{"formula": "CsNbO3", "sg": "Pbcm", "xc": "r²SCAN", "ρ [g/cm3]": 4.33, "energy relative to the most stable decomposition products [meV/atom]": 108, "crystal binding energy relative to isolated atoms [eV per atom]": 5.75}
{"formula": "Br6GdIn2Na", "sg": "C2", "xc": "r²SCAN", "E_form [eV per atom]": -1.5}
{"formula": "EuAsO4", "sg": "I41/amd", "case": "transition: Curie", "xc": "the spins' linear response (PBE+U, then mean field)", "Curie-Weiss temperature from linear response [K]": 0.0}
{"formula": "O12Si3Sr3Y2", "sg": "Ia-3d", "xc": "r²SCAN", "E_form [eV per atom]": -3.4}
{"formula": "NaTi2VO6", "sg": "C2/m", "xc": "r2SCAN+U", "maximum local moment m_max [μB]": 1.43, "Js [T]": 0.00, "energy of the lowest non-ferromagnetic order relative to the ferromagnetic state [meV per magnetic atom]": -18}
{"formula": "Ba7Cu3H17", "sg": "P63mc", "xc": "r²SCAN", "ρ [g/cm3]": 4.34, "energy relative to the most stable decomposition products [meV/atom]": 0, "crystal binding energy relative to isolated atoms [eV per atom]": 2.95}
{"formula": "Ac3Fe4LaO12", "sg": "R-3c", "xc": "r2SCAN+U", "ρ [g/cm3]": 8.16, "energy relative to the most stable decomposition products [meV/atom]": 6}
{"formula": "Mn3Sn2Sb", "sg": "Cmcm", "xc": "r²SCAN", "ρ [g/cm3]": 6.94, "crystal binding energy relative to isolated atoms [eV per atom]": 3.21, "DOS at the Fermi level [per eV per atom]": 0.321}
{"formula": "Li7Mn3P5", "sg": "C2", "xc": "r²SCAN", "E_form [eV per atom]": -0.7}
{"formula": "NiSe7Ta2", "sg": "C2/m", "xc": "r2SCAN+rVV10", "total magnetic moment per atom [μB per atom]": 0.0}
{"formula": "CuK2NbSe4", "sg": "Fddd", "xc": "r2SCAN+rVV10", "ρ [g/cm3]": 4.02, "energy relative to the most stable decomposition products [meV/atom]": -5, "crystal binding energy relative to isolated atoms [eV per atom]": 4.03}
{"formula": "Na2MgFeF6", "sg": "C2/m", "xc": "r²SCAN", "E_form [eV per atom]": -3.0}
{"formula": "MgO3Si post-perovskite", "xc": "r2SCAN0", "total magnetic moment per atom [μB per atom]": 0.0}
{"formula": "AuCu2Zn", "sg": "P4/nmm", "xc": "r²SCAN", "theoretical energy gap [eV]": 0.0}
{"formula": "ClLu3O4", "sg": "P4/mmm", "xc": "HSE06", "theoretical smallest direct band-gap energy Eg,dir [eV]": 3.11, "ρ [g/cm3]": 8.02}
{"formula": "ordered In0.5Al0.5S", "sg": "C2/m", "xc": "r²SCAN", "E_form [eV per atom]": -0.9}